DFT-r2SCAN predicts that Cs₂NaYBr₆ (space group I4/m) has a magnetic moment per atom of 0.00 μB per atom.
r2SCAN+rVV10 predicts that 4H-silver has a magnetic moment per atom of 0.00 μB per atom.
DFT-r2SCAN gives Al8Sn5N8 (space group P3m1) a magnetic moment per atom of 0.00 μB per atom.
DFT-r2SCAN gives Ni₂RuRe₃O₁₁F (space group Cm) a magnetic moment per atom of 0.11 μB per atom.